First-principles data

Task: estimate the ωB97M-V//ωB97X-D3(BJ) result for the gas-phase dissociation Si(nPr)Cl3⁻ → SiCl3⁻ + nPr (remark: not checked against measurements).
Answer: dissociation energy at 0 K 1.18 eV

Task: estimate the r2SCAN+rVV10 result for the etch step NF3(g) → 2 F (each on 3 Co) + NF (on 3 Co) (NF3 breaking its N-F bond) on clean Co(0001) surface (0.84 nm² cell).
Answer: Bader charge of the reacting Co atom at the transition state 0.00 e, Bader charge of the reacting N atom at the transition state 0.60 e and Bader charge of the reacting F atom at the transition state -0.35 e

Q: What does r2SCAN on r2SCAN+rVV10 geometries give for the reaction Si-H + H2O → Si-OH + H2 of one molecule with one Si-H bond in hydrogenated silicon-rich silicon nitride (SRN, a-SiN:H, H atomic fraction 13%) represented by Si52N56H16 (at one 1.49 Å bond picked as typical, with the attacked Si bonded to 1 H, 1 N and 2 Si, and the leaving H to 1 Si) (remark: the same calculation in r2SCAN+rVV10 missed its lab check on reaction energies; the glass is a bond-switching model)?
A: The reaction energy (from the free gas and the empty glass, with the by-product removed to the gas, negative if favourable) is -0.91 eV.

Q: What does HSE06 on r2SCAN+rVV10 geometries give for Ti-substituted Pca2₁ ZrO2, 18.8% of cation sites (stress-free, one quasi-random Zr26Ti6O64 cell, uniform polarization reversal with oxygen crossing the cation planes, through Pbcm) (remark: not checked against measurements)?
A: The switching barrier is 125.0 meV per formula unit.